DFT results

Compound  Space group  Case  Theory  Remark  Result
zircon-type hafnium orthosilicate  -  defect pair of a La-on-Hf substitution and a P-on-Si substitution, charge +1, spin 1/2, about C2v symmetry, nucleus: O with 1 Si at 1.61 Å and 2 Hf at 2.09 to 2.34 Å, 4.18 Å from the atom with the most spin, mean of 2 alike  DD-PBE0 on HSE06 geometries  -  ¹⁷O isotropic hyperfine coupling constant -7.68 MHz; ¹⁷O anisotropic hfi parameter (A∥ − a)/2 -13.0 MHz; ¹⁷O quadrupole coupling constant 3.39 MHz; spin-up minus spin-down electron count in the atom's Voronoi cell 0.075 electrons
monoclinic gallia  -  defect pair of a Mg-on-Ga substitution and a Si-on-Ga substitution, charge +1, spin 1/2, on the Ga site with 4 O at a mean 1.84 Å and the Ga site with 6 O at a mean 2.00 Å, about C1 symmetry, nucleus: O with 3 Ga at 1.85 to 1.94 Å, 2.72 Å from the atom with the most spin  HSE06  -  ¹⁷O isotropic hyperfine coupling constant -8.76 MHz; ¹⁷O anisotropic hfi parameter (A∥ − a)/2 -8.08 MHz; ¹⁷O quadrupole coupling constant 6.79 MHz; EFG asymmetry (Vxx − Vyy)/Vzz 0.02; spin-up minus spin-down electron count in the atom's Voronoi cell 0.043 electrons; s-projected spin magnetization within the atom's PAW sphere 0.001 electrons
α-Al2O3  R-3c  Mg on Al's site next to Y on Al's site, charge 0, spin 1/2, about C1 symmetry, nucleus: O with 2 Al at 1.85 to 1.92 Å, 1 Mg at 2.00 Å and 1 Y at 2.11 Å, 2.22 Å from the atom with the most spin  r2SCAN on HSE06 geometries  in a test radical the isotropic part was over 25% off the all-electron value  ¹⁷O isotropic hyperfine coupling constant -67.7 MHz; ¹⁷O anisotropic hfi parameter (A∥ − a)/2 -48.1 MHz
rutile stannic oxide  -  S-on-O substitution, charge +1, spin 1/2, about C2v symmetry, nucleus: O with 3 Sn at 2.06 to 2.08 Å, 2.98 Å from the atom with the most spin, mean of 4 alike  HSE06  this charge is never the stable one  ¹⁷O isotropic hyperfine coupling constant -5.99 MHz; ¹⁷O anisotropic hfi parameter (A∥ − a)/2 -5.29 MHz; ¹⁷O quadrupole coupling constant 6.35 MHz; EFG asymmetry (Vxx − Vyy)/Vzz 0.19; spin-up minus spin-down electron count in the atom's Voronoi cell 0.030 electrons; s-projected spin magnetization within the atom's PAW sphere 0.001 electrons
monoclinic zirconium oxide  -  defect pair of a F-on-O substitution and a Ga-on-Zr substitution, charge -1, spin 1/2, on the O site with 3 Zr at a mean 2.09 Å, about C1 symmetry, nucleus: O with 3 Zr at 2.08 to 2.18 Å, 2.48 Å from the atom with the most spin  DD-PBE0 on HSE06 geometries  this charge is never the stable one  ¹⁷O isotropic hyperfine coupling constant -37.7 MHz; ¹⁷O anisotropic hfi parameter (A∥ − a)/2 -3.12 MHz; ¹⁷O quadrupole coupling constant 0.24 MHz; spin-up minus spin-down electron count in the atom's Voronoi cell 0.040 electrons
rutile germanium oxide  P42/mnm, No. 136  defect pair of an Al-on-Ge substitution and a Ga-on-Ge substitution, charge 0, spin 1, about Cs symmetry, nucleus: O with 2 Ge at 1.86 to 1.88 Å and 1 Al at 1.87 Å, 2.62 Å from the atom with the most spin, mean of 2 alike  PBEsol on HSE06 geometries  not a gapped ground state in this method  ¹⁷O isotropic hyperfine coupling constant -1.67 MHz; ¹⁷O anisotropic hfi parameter (A∥ − a)/2 -4.64 MHz; ¹⁷O quadrupole coupling constant 5.49 MHz; spin-up minus spin-down electron count in the atom's Voronoi cell 0.057 electrons
rock salt magnesia  -  defect pair of a Ga-on-Mg substitution and a Na-on-Mg substitution, charge -1, spin 1/2, about C2v symmetry, nucleus: O with 5 Mg at 2.03 to 2.10 Å and 1 Ga at 2.29 Å, 2.29 Å from the atom with the most spin, mean of 2 alike  DD-PBE0 on HSE06 geometries  this charge is never the stable one  ¹⁷O isotropic hyperfine coupling constant -125 MHz; ¹⁷O anisotropic hfi parameter (A∥ − a)/2 -11.3 MHz; ¹⁷O quadrupole coupling constant -0.42 MHz; spin-up minus spin-down electron count in the atom's Voronoi cell 0.081 electrons
antiferrodistortive strontium titanium oxide  -  Cd-on-Ti substitution, charge -1, spin 1/2, about C1 symmetry, nucleus: O with 2 Ti at 1.89 to 2.06 Å and 2 Sr at 2.72 to 2.74 Å, 2.69 Å from the atom with the most spin  r2SCAN on HSE06 geometries  this charge is never the stable one; some of the distortion may be the host's own; in a test radical the isotropic part was over 25% off the all-electron value  ¹⁷O isotropic hyperfine coupling constant -11.8 MHz; ¹⁷O anisotropic hfi parameter (A∥ − a)/2 -9.76 MHz
ferroelectric orthorhombic hafnium dioxide  -  defect pair of a Si-on-Hf substitution and a Ti-on-Hf substitution, charge -3, spin 3/2, about C1 symmetry, nucleus: O with 1 Si at 1.67 Å, 1 Hf at 2.11 Å and 1 Ti at 2.20 Å, 2.2 Å from the atom with the most spin  DD-PBE0 on HSE06 geometries  a state with opposed spins is lower; the ground state is unsure; the electron may be partly the host's own  ¹⁷O isotropic hyperfine coupling constant -13.5 MHz; ¹⁷O anisotropic hfi parameter (A∥ − a)/2 -2.96 MHz; spin-up minus spin-down electron count in the atom's Voronoi cell 0.090 electrons
low quartz (silicon dioxide)  -  defect pair of a Mg-on-Si substitution and an interstitial Cu atom, charge +2, spin 3/2, about C1 symmetry, nucleus: O with 2 Si at 1.60 to 1.63 Å, 5.28 Å from the atom with the most spin  HSE06  -  ¹⁷O isotropic hyperfine coupling constant -3.86 MHz; ¹⁷O anisotropic hfi parameter (A∥ − a)/2 -5.35 MHz; ¹⁷O quadrupole coupling constant -4.55 MHz; EFG asymmetry (Vxx − Vyy)/Vzz 0.28; spin-up minus spin-down electron count in the atom's Voronoi cell 0.085 electrons; s-projected spin magnetization within the atom's PAW sphere 0.002 electrons
A-type lanthanum(III) oxide  -  defect pair of a Hf-on-La substitution and the La vacancy, charge +1, spin 1/2, about C1 symmetry, nucleus: O with 4 La at 2.41 to 2.68 Å, 3.61 Å from the atom with the most spin  r2SCAN on HSE06 geometries  a lower, rearranged state exists; in a test radical the isotropic part was over 25% off the all-electron value  ¹⁷O isotropic hyperfine coupling constant -4.89 MHz; ¹⁷O anisotropic hfi parameter (A∥ − a)/2 -4.52 MHz
ordered Hf0.5Zr0.5O2  Pc, No. 7  Pt-on-Hf substitution, polar orthorhombic phase, Hf and Zr in alternate (001) planes, charge -3, spin 1/2, about C1 symmetry, nucleus: O with 1 Pt at 2.00 Å, 2 Zr at 2.04 to 2.44 Å and 1 Hf at 2.20 Å, 2.0 Å from the atom with the most spin, mean of 2 alike  r2SCAN on HSE06 geometries  this charge is never the stable one; in a test radical the isotropic part was over 25% off the all-electron value  ¹⁷O isotropic hyperfine coupling constant -6.29 MHz; ¹⁷O anisotropic hfi parameter (A∥ − a)/2 -2.64 MHz
wurtzite zinc(II) oxide  -  defect pair of a Cu-on-Zn substitution and a Li-on-Zn substitution, charge 0, spin 1, about Cs symmetry, nucleus: O with 1 Cu at 1.92 Å and 3 Zn at 1.98 to 2.00 Å, 1.92 Å from the atom with the most spin  PBEsol on HSE06 geometries  -  ¹⁷O isotropic hyperfine coupling constant -3.80 MHz; ¹⁷O anisotropic hfi parameter (A∥ − a)/2 4.44 MHz; ¹⁷O quadrupole coupling constant 1.30 MHz; spin-up minus spin-down electron count in the atom's Voronoi cell 0.110 electrons